First-principles data

rev-vdW-DF2//r2SCAN+rVV10 gives the reaction Ga(CH3)2* → GaCH3* + CH3* (decomposition of an adsorbed fragment; the group's CH3 moves to a surface Si atom that is three or more bonds from its site, and its Ga atom bonds to a surface Si atom that is two bonds from its site) at the two atoms of one dimer (Si-Ga(CH3)2 and Si-CH3) on otherwise bare Si(001)-(2×1) (2.36 nm² simulation cell) (remark: r2SCAN+rVV10 missed its lab check on barriers; a state with two lone dangling bonds may have a lower, spin-polarized form) an activation energy of 0.25 eV and a reverse barrier height E_b,rev of 1.19 eV.
RPBE//r2SCAN+rVV10 predicts that the etch step F2(g) → 2 F (near the surface, with no covalent bond to it), with none of the surface's bonds parted, where F isn't free, but shares its unpaired electron with O, 2.0 Å away (the first reaction of F2 near the Si-O back bond of (*O)SiF3; once the site has reacted with 2 HF) on α-cristobalite SiO₂(101) at a surface fluorine density of 4.9 nm⁻² (in-plane supercell area: 1.63 nm2) (remark: r2SCAN+rVV10 missed its lab check on barriers; a spin crossing wasn't calculated; another bond may react more easily; its electronic state is in doubt) has an activation energy E_a, referenced to the adsorbed state of 1.25 eV, an energy of the TS referenced to the separated reactants of 1.45 eV, a transition-state energy relative to the final state, E_TS − E_FS of 0.13 eV and an overall activation barrier (maximum energy increase from any state to a subsequent one) of 1.45 eV.
HSE06-D3(BJ)//r2SCAN+rVV10 gives the reaction NH3(g) → NH2* + H* (dissociative adsorption) at the two atoms of one dimer (bare Ge and bare Ge) on clean Si(001)-(2×1) surface (2.36 nm² simulation cell) (remark: r2SCAN+rVV10 missed its lab check on barriers; the adsorbed state is at another site) an E_a (relative to the adsorbed state) of 1.84 eV.
r2SCAN+rVV10 predicts that the reaction MoO2(acac)* + H2 → MoHO(OH)(acac)* on β-Si3N4(0001) with 6.0 OH and 6.0 NH per nm², carrying the product of O-H* + MoO2(acac)2 → O-MoO2(acac)* + Hacac (1.50 nm² periodic slab model) (remark: not checked against measurements; the slab has a lower form) has an activation energy E_a referenced to the adsorbed state of 1.51 eV, a transition-state energy referenced to the reactants at infinite separation of 1.47 eV and a ΔE_rxn (separated reactants → adsorbed products) of 0.37 eV.
optB88-vdW//r2SCAN+rVV10 predicts that the reaction [C5H4N]* + Ru(chd)(CO)3 → [C5H4N]Ru(chd)(CO)2* + CO (Ru(chd)(CO)3 = tricarbonyl(1,3-cyclohexadiene)ruthenium) at a full inhibitor layer of pyridine (bound by pyridine → C5H4N* + ½ H2; 4.5 per nm²) on clean TiN(100) (1.78 nm² periodic slab model) (remark: not checked against measurements; from a constrained structure, not a true saddle; its electronic state is in doubt) has an activation energy E_a referenced to the adsorbed state of 6.49 eV.